Simulation summary

H-decorated V_Ga near the As-terminated interface of Al2O3 on In0.5Ga0.5As(001), 5.4 Å below the upper Al2O3/As-terminated In0.5Ga0.5As(001) interface (interface 1), in the In0.5Ga0.5As by TASK (remark: one site in one model; a metastable level in HSE06; the same calculation in HSE06 missed its lab check) → thermodynamic charge-state transition energy (-1/-2) from the valence band top of In0.5Ga0.5As 0.18 eV